First-principles data

Calculations on Zn2SSe (P-4m2) (+1.6% biaxial strain in the (001) plane) with PET-OMAD-S (machine-learned potential) yield a volume of 21.0 Å³/atom.
Calculations on rhombohedral Pb3MgGeTe5 (R3m, rhombohedral) (using the Pb3MgSnTe5 cell parameters) with PET-OMat-S (machine-learned potential) (remark: without LO-TO splitting) yield a top optical phonon of 198 cm-1.
With r2SCAN+rVV10, we obtain for YTeBr (Pmmn) (-1% biaxial strain in the (001) plane) a volume of 34.2 Å³/atom.
With HISS, we obtain for trigonal YTi2N3 (P-3m1, trigonal) (using the YHf2N3 cell parameters) a density of states within about 0.2 eV of the Fermi level of 0.305 states/eV per atom.
Calculations on monoclinic Sb6S3Se2Te4 (Cm, monoclinic) (pressurized to 1.5 GPa) with optB88-vdW (remark: doubtful: the gap is so narrow that the bands may be crossed or inverted) yield a computed band gap of 0.13 eV.
Calculations on tetragonal LaPt2Mg2 (P4/mmm, tetragonal) with HSE06 (remark: without LO-TO splitting) yield a top optical phonon of 340 cm-1.
With PBEsol, we obtain for monoclinic ScGaN2 (P2/m, monoclinic) (remark: without LO-TO splitting) a top optical phonon of 692 cm-1.
Calculations on tetragonal BaSrCu2S2F2 (P4mm, tetragonal) (under +1.2% shear between [110] and [001]) with r²SCAN yield a computed band gap of 2.02 eV.